Simulation summary

monoclinic P21/c Hf₀.₇₅Zr₀.₂₅O₂ doped with 3.12% Ge on the cation sites, stress-free, one quasi-random Hf23Zr8GeO64 cell by r²SCAN+rVV10 (remark: not checked against measurements) -> shortest pseudocubic lattice parameter 5.096 angstrom, median of the three pseudocubic lattice parameters 5.167 angstrom, maximum pseudocubic lattice parameter 5.290 angstrom
antipolar Pbca phase of Hf₀.₇₅Zr₀.₂₅O₂ with Gd substituted on 12.5% of the cation sites and 3.12% of the O sites vacant for charge compensation, stress-free, one quasi-random Hf21Zr7Gd4O62 cell by r²SCAN (remark: not checked against measurements) -> shortest pseudocubic lattice parameter 5.074 angstrom, median of the three pseudocubic lattice parameters 5.140 angstrom, maximum pseudocubic lattice parameter 5.274 angstrom
t-ZrO₂ (space group P42/nmc) with 1.56% of the anion sites occupied by S, stress-free, Zr32O63S cell by DFT-LDA (remark: not checked against measurements) -> shortest pseudocubic lattice parameter 5.058 angstrom, median of the three pseudocubic lattice parameters 5.064 angstrom, maximum pseudocubic lattice parameter 5.154 angstrom
polar Pca2₁ phase of ZrO₂ with 6.25 cat.% La and compensating vacancies on 1.56% of O sites, clamped to the polar phase's (111) plane at 0% biaxial strain, in its own lowest orientation, one quasi-random Zr30La2O63 cell by r²SCAN (remark: not checked against measurements) -> shortest pseudocubic lattice parameter 5.100 angstrom, median of the three pseudocubic lattice parameters 5.149 angstrom, maximum pseudocubic lattice parameter 5.313 angstrom
antipolar orthorhombic (Pbca) Hf0.5Zr0.5O2 with S on 6.25% of the anion sites, stress-free, one quasi-random Hf16Zr16O60S4 cell by r²SCAN+rVV10 (remark: not checked against measurements) -> shortest pseudocubic lattice parameter 5.080 angstrom, median of the three pseudocubic lattice parameters 5.106 angstrom, maximum pseudocubic lattice parameter 5.313 angstrom
antipolar Pbca phase of Hf₀.₅Zr₀.₅O₂ with Y substituted on 12.5% of the cation sites and 3.12% of the O sites vacant for charge compensation, clamped to the polar phase's (001) plane at 0% biaxial strain, in its own lowest orientation, one quasi-random Hf14Zr14Y4O62 cell by r²SCAN+rVV10 (remark: not checked against measurements) -> shortest pseudocubic lattice parameter 5.079 angstrom, median of the three pseudocubic lattice parameters 5.120 angstrom, maximum pseudocubic lattice parameter 5.255 angstrom
Sn:ZrO₂ in the antipolar Pbca phase, 6.25 cation% Sn, clamped to the polar phase's (001) plane at +2% biaxial strain, in its own lowest orientation, one quasi-random Zr30Sn2O64 cell by GGA-PBEsol (remark: not checked against measurements) -> shortest pseudocubic lattice parameter 4.937 angstrom, median of the three pseudocubic lattice parameters 5.149 angstrom, maximum pseudocubic lattice parameter 5.368 angstrom
HfO₂ in the orthorhombic Pbcn structure with 3.12% Ba and 3.12% W substitution on the cation sublattice, stress-free, one quasi-random Hf30BaWO64 cell by r²SCAN+rVV10 (remark: not checked against measurements) -> shortest pseudocubic lattice parameter 4.921 angstrom, median of the three pseudocubic lattice parameters 5.214 angstrom, maximum pseudocubic lattice parameter 5.714 angstrom
antipolar Pbca phase of HfO₂ with Ca substituted on 6.25% of the cation sites and 3.12% of the O sites vacant for charge compensation, clamped to the polar phase's (111) plane at +2% biaxial strain, in its own lowest orientation, one quasi-random Hf30Ca2O62 cell by r²SCAN (remark: not checked against measurements) -> shortest pseudocubic lattice parameter 5.060 angstrom, median of the three pseudocubic lattice parameters 5.139 angstrom, maximum pseudocubic lattice parameter 5.291 angstrom
tetragonal (P42/nmc) HfO2 with Ba on 6.25% of the cation sites and Nb on 12.5% of the cation sites, stress-free, one quasi-random Hf26Nb4Ba2O64 cell by DFT-LDA (remark: not checked against measurements; the tetragonal cell is distorted, and is tetragonal only on average) -> shortest pseudocubic lattice parameter 5.066 angstrom, median of the three pseudocubic lattice parameters 5.066 angstrom, maximum pseudocubic lattice parameter 5.225 angstrom
antipolar orthorhombic (Pbca) Hf0.5Zr0.5O2 with uncompensated vacancies on 1.56% of the O sites, clamped to the polar phase's (001) plane at +2% biaxial strain, in its own lowest orientation, one quasi-random Hf16Zr16O63 cell by r²SCAN (remark: not checked against measurements) -> shortest pseudocubic lattice parameter 4.946 angstrom, median of the three pseudocubic lattice parameters 5.153 angstrom, maximum pseudocubic lattice parameter 5.369 angstrom
antipolar orthorhombic (Pbca) ZrO2 with Al on 12.5% of the cation sites and compensating vacancies on 3.12% of the O sites, with the dopants filling adjacent cation planes in turn, normal to the polar phase's a axis, stress-free, Zr28Al4O62 cell by r²SCAN+rVV10 (remark: not checked against measurements) -> shortest pseudocubic lattice parameter 5.020 angstrom, median of the three pseudocubic lattice parameters 5.064 angstrom, maximum pseudocubic lattice parameter 5.184 angstrom
polar Pca2₁ phase of HfO₂ with 12.5 cat.% Sc and compensating vacancies on 3.12% of O sites, clamped to the polar phase's (001) plane at +2% biaxial strain, in its own lowest orientation, one quasi-random Hf28Sc4O62 cell by DFT-LDA (remark: not checked against measurements) -> shortest pseudocubic lattice parameter 4.920 angstrom, median of the three pseudocubic lattice parameters 5.086 angstrom, maximum pseudocubic lattice parameter 5.257 angstrom
antipolar orthorhombic (Pbca) Hf0.5Zr0.5O2 with Tb on 12.5% of the cation sites and compensating vacancies on 3.12% of the O sites, stress-free, one quasi-random Hf14Zr14Tb4O62 cell by DFT-LDA (remark: not checked against measurements) -> shortest pseudocubic lattice parameter 5.036 angstrom, median of the three pseudocubic lattice parameters 5.083 angstrom, maximum pseudocubic lattice parameter 5.185 angstrom
non-polar orthorhombic (Pbcn) HfO2 with Sr on 6.25% of the cation sites and compensating vacancies on 3.12% of the O sites, with the dopants filling adjacent cation planes in turn, normal to the polar phase's c axis, stress-free, Hf30Sr2O62 cell by r²SCAN+rVV10 (remark: not checked against measurements) -> shortest pseudocubic lattice parameter 4.942 angstrom, median of the three pseudocubic lattice parameters 5.219 angstrom, maximum pseudocubic lattice parameter 5.661 angstrom
polar orthorhombic (Pca21) HfO2 with Y on 6.25% of the cation sites and Nb on 6.25% of the cation sites, clamped to the polar phase's (001) plane at +2% biaxial strain, in its own lowest orientation, one quasi-random Hf28Y2Nb2O64 cell by r²SCAN (remark: not checked against measurements) -> shortest pseudocubic lattice parameter 4.990 angstrom, median of the three pseudocubic lattice parameters 5.143 angstrom, maximum pseudocubic lattice parameter 5.363 angstrom